Simulation summary

At the r²SCAN on r²SCAN+rVV10 geometries level, an N atom (bonded to 2 C and Hf; one of 2 alike) of intact adsorbed Hf(NMe2)4 on hydroxylated monoclinic HfO2(-111), with 2.3 terminal OH and 2.3 bridging OH per nm² (coverage 0.76 per nm²) (remark: at best metastable, as a reacted form is lower) shows a Bader atomic charge q(N) in the electronic ground state of -1.28 e, a final-state partial charge on N from Bader analysis, including the charge of the core hole of -1.20 e, a screening electrons gained by the adsorbate with the core hole (Bader count, which overstates charge transfer) of 0.20 and a peak-to-peak variation of the initial-state nitrogen 1s shift among like atoms of 0.26 eV.